{"compound": "o-hafnium oxide", "space_group": "Pca2_1, No. 29", "system": "Ta-La pair (TaHf–LaHf), charge -1, spin 1/2, about C1 symmetry, nucleus: Ta with 7 O at 1.94 to 2.26 Å, part of the defect and with the most spin", "method": "PBEsol on HSE06 geometries", "remark": "the electron may be partly the host's own", "net spin on the atom (in its Voronoi cell) [electrons]": 0.559}